Calculated properties

According to r2SCAN, a Cd atom occupying a Fe lattice site in ε-FeSi in No. 198 (1 in 32) has a lattice constant a of 4.427 Å, a mean distance from the doped site to its 13 nearest neighbours of 2.629 Å and a change in volume per atom of 1.611 %.